First-principles data

r2SCAN predicts that Sc5C2N2 in R-3m, no. 166 (non-spin-polarized) has an E_form of -1.17 eV/atom.
HSE06+D3 gives BiScTe3 in R3m, no. 160 a calculated min. direct gap of 1.19 eV, a calculated energy gap including spin-orbit interaction of 0.18 eV, a ρ of 7.08 g/cc and a decomposition energy ΔEd (compound minus competing phases) of 22 meV/atom.